{"formula": "Ni3Si as a non-crystalline solid", "case": "melt-quenched, atoms at rest", "xc": "PBEsol + Kubo-Greenwood", "remark": "the same calculation in r2SCAN missed its lab check on glasses; one sample is partly crystalline; a learned potential made the glass", "zero-temperature resistivity [μΩ-cm]": 89.6}
{"formula": "gaseous SnH3(SiH3)", "case": "name: trihydrido(silyl)tin", "xc": "B2GP-PLYP-D3(BJ)//ωB97X-D3(BJ)", "remark": "not checked against measurements; the ion is at best metastable", "EA_ad [eV]": -0.12, "anion vertical detachment energy [eV]": 1.14}